Calculations on a vacancy on the O sublattice adjacent to B incorporated on the Si sublattice in α-quartz silicon dioxide (μ_tot(q = 0) = 1 μB, μ_tot(q = -1) = 0 μB) with r2SCAN (remark: the pair isn't bound at some charges) yield a ΔQ (0/-1) of 7.19 amu^½ Å and a maximum ionic displacement between the 0 and -1 charge states of 0.92 Å.